Simulation summary

Q: What does DFT-LDA give for Li2O (lithium oxide) (space group Pn-3m, no. 224) (at a pressure of 2 GPa)?
A: The lowest optical-branch frequency at the BZ center (negative for an imaginary mode) is -157.8 1/cm.

Task: estimate the revTPSS result for NbHfPb2O6 (space group P4/mmm, no. 123) (P4/mmm configuration, 33% heteroatomic pairs) (remark: doubtful: it includes the strain energy of another functional's geometry).
Answer: energy relative to the ordered Fm-3m structure -11.38 meV/atom